First-principles data

Sc2Al2BiSb in I4mm; PET-OMat-S (machine-learned potential); K_0: 59 GPa
ordered NbGa0.5Al1.5 in R-3m; PBEsol; K_0: 149 GPa
Zr2CuPdAl2 in C2/m; SevenNet-0 (machine-learned potential); K_0: 125 GPa
Ge2SeS in Cm; rVV10 (remark: doubtful: it relaxed to a cell whose proportions differ from the given one's by over 8%); K_0: 31 GPa
In2Al3PAs4 in I-4m2; PET-MAD-S 1.6 (machine-learned potential); K_0: 65 GPa
Zr2RuRh in Fm-3m; PET-OMAD-S (machine-learned potential); K_0: 175 GPa
MgCuP in P4/nmm; PBEsol; K_0: 101 GPa
SrAg2Sn3 in P6/mmm; MACE-MPA-0 (machine-learned potential); K_0: 42 GPa
Sr4As in Pm-3m; HSE06; K_0: 21 GPa
LiZn2AlO4 in I-42m; PET-MAD-S 1.6 (machine-learned potential); K_0: 123 GPa
CaInP in P3m1; PET-OMat-S (machine-learned potential); K_0: 40 GPa
Ta3Zn in Pm-3n; HSEsol; K_0: 194 GPa